Calculated properties

Crystal & Symmetry & System & Theory & Result \\
\hline
ReSSe & #156 & - & rVV10 & lowest zone-center optical phonon frequency (negative if imaginary) 14.95 cm^-1 \\
ScPd$_{2}$Mg$_{2}$ & #164 & - & HSE & lowest zone-center optical phonon frequency (negative if imaginary) 117.7 cm^-1 \\
skippenite (Bi$_{2}$Se$_{2}$Te) & - & +1.5% equibiaxial strain in (0001), other strain components zero & DFT-LDA & lowest zone-center optical phonon frequency (negative if imaginary) 43.66 cm^-1 \\
cassiterite (SnO$_{2}$) & - & - & MACE-MPA-0 (machine-learned potential) & lowest zone-center optical phonon frequency (negative if imaginary) 112.3 cm^-1 \\
BaSb$_{2}$B$_{2}$O$_{7}$ & #155 & - & r²SCAN & lowest zone-center optical phonon frequency (negative if imaginary) 67.54 cm^-1; orientationally averaged electronic relative permittivity ε$_{r}$,∞ 3.958; n$_{avg}$ (long-wavelength limit, mean over directions) 1.989; birefringence (n$_{e}$ − n$_{o}$) -0.259 \\
Cd$_{2}$HgSe$_{3}$ & #9 & biaxially strained by +0.75% in the (001) plane & GGA-PBEsol & lowest zone-center optical phonon frequency (negative if imaginary) 25.49 cm^-1 \\
HgGa$_{2}$S$_{2}$Se$_{2}$ & #5 & +4.5% shear deformation between [100] and [010] & GGA-PBEsol & lowest zone-center optical phonon frequency (negative if imaginary) 48.84 cm^-1 \\
Ti$_{2}$PtS$_{3}$Se$_{3}$ & #156 & - & HSE06+D3(BJ) & lowest zone-center optical phonon frequency (negative if imaginary) 32.97 cm^-1 \\
Mg2HgSn & Fm-3m & - & GGA-PBEsol & lowest zone-center optical phonon frequency (negative if imaginary) 61.87 cm^-1 \\
YCuSn & #129 & - & GGA-PBEsol & lowest zone-center optical phonon frequency (negative if imaginary) 70.06 cm^-1; phonon-limited in-plane resistivity ρ$_{ab}$ at room temperature 24.34 μΩ-cm; e-ph resistivity at room temperature (I ∥ c) 36.57 μΩ-cm; electron-phonon mass enhancement parameter λ 0.229; conduction-electron mean free path at room temperature 9.640 nm \\
Ta2AlC & R3m & on the lattice of Ta2InC & GGA-PBEsol & lowest zone-center optical phonon frequency (negative if imaginary) 124.9 cm^-1 \\
Sc3SiC & Pm-3m & - & SevenNet-l3i5 (machine-learned potential) & lowest zone-center optical phonon frequency (negative if imaginary) 116.0 cm^-1 \\